Calculated properties

1. GaAs (gallium arsenide), B_Ga-Ga_As complex, energetically preferred configuration in each charge state: DFT-HSE06 (remark: the spin is unsure) thermodynamic transition level ε(0/-1) relative to the valence band maximum at a hydrostatic volumetric strain of -1.5% 0.531 eV, thermodynamic transition level ε(0/-1) relative to the valence band maximum at a hydrostatic volumetric strain of +1.5% 0.596 eV, ε(0/-1) − E_VBM at +2% (001) biaxial strain, lowest-energy orientation 0.504 eV, CTL (0/-1) from the valence band edge at -1% strain, [110] uniaxial loading, most favourable orientation 0.492 eV, CTL (0/-1) from the valence band edge at +1% strain, [110] uniaxial loading, most favourable orientation 0.542 eV